Rb4NiF6 [R-3c] | r²SCAN+U | μ0M 0.11 T
SrAgNiF6 [P21/c] | r²SCAN+U | μ0M 0.094 T
Sc3SiSe [P21/m] | r²SCAN | μ0M 0.057 T | spin polarization of the density of states at the Fermi level -32 %
Ni2Pd5 [I4/mmm] | r²SCAN | μ0M 0.39 T | spin polarization of the density of states at the Fermi level -64 %